First-principles data

Q: What does RS-DDH give for ordered Ca2CdSb0.5As0.5Bi [Cm, No. 8]?
A: The theoretical minimum direct band gap is 0.662 eV.